WC gives FeGeK2Te4 (I-42m) (uniaxial strain ε = -0.5% along [001]) a magnetic moment per atom of 0.50 μ_B/atom.
HISS gives IrMo2Rh (Cmmm) a V/N of 14.2 A^3/atom.
mBEEF gives Ta3Cu2 (I4/mmm) (on the lattice of V3Cu2) a density of states within about 0.2 eV of the Fermi energy of 0.504 states/eV per atom.
DFT-PBEsol gives Ca2Ga3Y (P4/mmm) an enthalpy of formation of -0.52 eV per atom.
DFT-r2SCAN gives In5PtZr (P4/mmm) a density of states within about 0.2 eV of the Fermi energy of 0.410 states/eV per atom.
DFT-r2SCAN predicts that HfRu3Zr2 (P4/mmm) has an a-axis lattice constant of 3.250 Å, a c of 9.752 Å, a ρ of 10.71 g/cm3, an average nearest-neighbor distance of 2.811 Å, a minimum first-shell coordination distance d_min of Hf of 2.803 Å and a distance from Hf to its farthest first-shell neighbor of 2.803 Å.
DFT-PBEsol predicts that Pd2Zr (I4/mmm) has a calculated energy gap of 0.00 eV.
HSE06+D3(BJ) predicts that InBi (P4/nmm) has a calculated energy gap of 0.00 eV.
r2SCAN+D3(BJ) predicts that GeMg3O (Pm-3m) has a V/N of 14.4 A^3/atom.
PET-MAD-S 1.6 (machine-learned potential) gives K2Al2Po3Te (Fmm2) a Hill shear modulus of 13.48 GPa, an E_Hill of 33.09 GPa, a highest Gamma-point phonon wavenumber of the calculated cell of 327.2 1/cm, a polycrystalline Poisson's ratio ν (Hill average) of 0.227, a polycrystalline longitudinal elastic wave velocity vl of 2.674 km s⁻¹ and a transverse sound velocity vt of the polycrystalline aggregate of 1.589 km s⁻¹.
DFT-r2SCAN gives ordered Rb0.5K0.5NbO3 (R3m) an ε(0) of 25.3.
mBJ gives Bi2Ca2SSr2 (I4/mmm) a calculated lowest direct band-gap energy E_dir of 1.383 eV.